LiInSi2N4 (I-42m) was studied in DFT (r2SCAN), where its heat of formation equals -0.87 eV per atom. Within hybrid DFT (HSE06), trigonal InScSb2B3N3Te6 (P3, No. 143) is found to have a calculated minimum direct energy gap of 0.89 eV.